We ran r²SCAN shifted to the HSE06 gap on LaCmO₂Cl₂ (P4mm) and found that its refractive index at 589 nm (E ⊥ c) is 2.04 and its c-axis refractive index at 589 nm is 2.00.
We ran r²SCAN+U+rVV10 on SnMn₂Tl₃Cl₉ (P3̄m1) and found that its valence-band hole effective mass within the ab plane is 1.3 m_0 and its c-axis hole effective mass is 5.9 m_0.
We ran r²SCAN+rVV10 on TaSnTe₂ (P6̄m2) and found that its real dielectric function ε_1(633 nm) is 4.4 and its imaginary part of the dielectric constant at a wavelength of 633 nm is 15.
When (C4H4N2)(C2I2F4) (P-1) is calculated with r²SCAN+rVV10, the band gap pressure coefficient is -65.4 meV/GPa, the theoretical dE_g/d ln V is 0.68 eV, the theoretical direct-gap volume deformation potential a_V is 0.12 eV and the bulk modulus B is 10.4 GPa.
We ran r²SCAN on ZnSe₂O₅ (zinc diselenite) (Pbcn) and found that its average Bader volume per Zn atom is 9.1 Å^3, its average Bader volume per Se atom is 13.9 Å^3 and its average Bader volume per O atom is 14.1 Å^3.
We ran r²SCAN+rVV10 on HgSc2Se4 (Fd-3m) and found that its average Bader volume per Hg atom is 26.5 Å^3, its average Bader volume per Sc atom is 10.8 Å^3 and its average Bader volume per Se atom is 32.5 Å^3.
When CaMgAsI (R-3m) is calculated with HSE06, the theoretical direct band gap is 3.23 eV, the theoretical E_g (with SOC) is 2.38 eV and the theoretical minimum direct band gap with spin-orbit coupling is 3.13 eV.
We ran HSE06 on BaMnPO₄F₂ (P2₁/c) and found that its theoretical direct band gap is 3.32 eV.
When Ag₆Se₂S (P4₂/mnm) is calculated with r²SCAN, the per-atom electron population of the occupied Ag(4d) states is 9.8, the centre of gravity of the occupied Ag 4d states with respect to the top of the valence band is -4.02 eV, the per-atom electron population of the occupied Se(4p) states is 4.8, the centre of gravity of the occupied Se 4p states with respect to the top of the valence band is -2.68 eV, the per-atom electron population of the occupied S(3p) states is 4.9 and the centre of gravity of the occupied S 3p states with respect to the top of the valence band is -4.05 eV.
We ran r²SCAN on Au₇Ba₂Sb (P4̄m2) and found that its g(E_F) is 0.30 per eV per atom.
When MoWVNb (F4̄3m) is calculated with r²SCAN, the g(E_F) is 0.76 per eV per atom.
We ran r²SCAN on Ga₃YCaO₇ (Cmm2) and found that its band gap E_g neglecting spin-orbit coupling (r2SCAN) is 3.89 eV.
When Ag2AsSe2S (Cmc21) is calculated with r²SCAN+rVV10, the per-atom electron population of the occupied Ag(4d) states is 9.8, the barycentre of the filled part of the Ag 4d band referenced to the Fermi energy is -3.58 eV, the per-atom electron population of the occupied As(4s) states is 1.7, the barycentre of the filled part of the As 4s band referenced to the Fermi energy is -11.57 eV, the per-atom electron population of the occupied As(4p) states is 2.8 and the per-atom electron population of the occupied Se(4p) states is 4.6.
We ran r²SCAN on Al₃Ag₅ (C2/m) and found that its mean atomic volume is 16 Å³/atom.
We ran r²SCAN+U on AgFeC₂O₆ (R3̄) and found that its electron effective mass m* is 10.00 m_0.
We ran r²SCAN+U on CaCoF4 (I41/a) and found that its band gap pressure coefficient is 24.0 meV/GPa, its theoretical dE_g/d ln V is -1.64 eV, its theoretical direct-gap volume deformation potential a_V is -1.63 eV, its logarithmic volume derivative of the magnetic moment is 0.08 and its bulk modulus B is 68.5 GPa.
When MnRaCl₅ (Cc) is calculated with r²SCAN+U+rVV10, the conduction-band density-of-states effective mass is 9.3 m_0, the effective conduction band density of states (300 K) is 7.1e+20 per cm³, the energy separation to the next conduction band of the same spin is 0.00 eV, the effective mass (holes) is 3.9 m_0, the density of states effective mass of holes is 9.3 m_0 and the N_V (300 K) is 7.1e+20 per cm³.
We ran r²SCAN+rVV10 on VNp₂K₂S₆ (C2/m) and found that its hole effective mass along [010] is 6.8 m_0, its hole effective mass at 5 degrees from the crystallographic a direction is 8.1 m_0 and its m_h* (5° from c*) is 16 m_0.
We ran r²SCAN on GaAu₄La₂Si₃ (P4̄m2) and found that its per-atom electron population of the occupied Ga(4s) states is 1.3, its barycentre of the filled part of the Ga 4s band referenced to the Fermi energy is -6.62 eV, its per-atom electron population of the occupied Ga(4p) states is 2.2, its barycentre of the filled part of the Ga 4p band referenced to the Fermi energy is -3.60 eV, its per-atom electron population of the occupied Si(3p) states is 3.0 and its barycentre of the filled part of the Si 3p band referenced to the Fermi energy is -3.62 eV.
We ran r²SCAN on AuNiV₄C₂ (P6̄m2) and found that its average Bader volume per V atom is 9.1 Å^3, its average Bader volume per Ni atom is 15.6 Å^3, its average Bader volume per Au atom is 20.1 Å^3 and its average Bader volume per C atom is 10.3 Å^3.
When SrLaMg6 (Amm2) is calculated with r²SCAN, the ρ × λ (worst axis) is 19.4 ×10⁻¹⁶ Ω m².
We ran r²SCAN+rVV10 on C₆H₁₈FeHgN₄S₅Sb₂ (P1̄) and found that its per-atom electron population of the occupied N(2p) states is 3.7, its centre of gravity of the occupied N 2p states with respect to the top of the valence band is -6.90 eV, its per-atom electron population of the occupied H(1s) states is 0.6, its centre of gravity of the occupied H 1s states with respect to the top of the valence band is -7.13 eV, its per-atom electron population of the occupied Hg(5d) states is 9.9 and its centre of gravity of the occupied Hg 5d states with respect to the top of the valence band is -7.31 eV.
When PtCa₂Ge₂Si (Fmmm) is calculated with HSE06, the theoretical VBM–CBM gap is 0.0 eV.
When Rh₂Mg₃Li (P3̄m1) is calculated with r²SCAN, the absorptive part of the interband relative permittivity at 3 eV is 9.5 and the absorptive part of the interband relative permittivity at 5 eV is 2.9.
When NaLiCO₃ (lithium sodium carbonate) (P6̄) is calculated with r²SCAN, the m_n* parallel to the (001) plane is 0.78 m_0 and the effective mass of electrons along the crystallographic c axis is 0.53 m_0.
When Pd₄TiZrHfAs₄ (Pm) is calculated with r²SCAN, the Pd–As nearest-neighbor distance is 2.48 Å, the Ti–As nearest-neighbor distance is 2.53 Å, the Zr–As nearest-neighbor distance is 2.74 Å and the Hf–As nearest-neighbor distance is 2.76 Å.
When RbSi (rubidium silicide) (I4₁/acd) is calculated with r²SCAN, the conduction-band density-of-states effective mass is 1.0 m_0, the effective conduction band density of states (300 K) is 2.6e+19 per cm³, the energy difference between the first and second conduction bands is 0.00 eV, the effective mass (holes) is 1.6 m_0, the density of states effective mass of holes is 1.3 m_0 and the N_V (300 K) is 3.9e+19 per cm³.
When CrMgNa₂H₆ (P4/mmm) is calculated with r²SCAN, the reflection dip wavelength λ_dip is 580 nm and the reflectance R(λ_dip) is 5 %.
When DySmTl₂S₄ (P2/m) is calculated with r²SCAN+rVV10, the formation energy is -1.7 eV per atom.
When Co₂MgY₆ (Immm) is calculated with r²SCAN, the formation energy is -0.1 eV per atom.
When Cs2Au3Sb4 (Fmmm) is calculated with r²SCAN+rVV10, the optical reflectivity R at 450 nm is 42 %, the optical reflectivity R at 550 nm is 42 %, the optical reflectivity R at 633 nm is 38 % and the optical reflectivity R at 650 nm is 37 %.
We ran r²SCAN on MoW₅V₆ (Immm) and found that its average Bader volume per V atom is 10.2 Å^3, its average Bader volume per W atom is 18.8 Å^3 and its average Bader volume per Mo atom is 17.1 Å^3.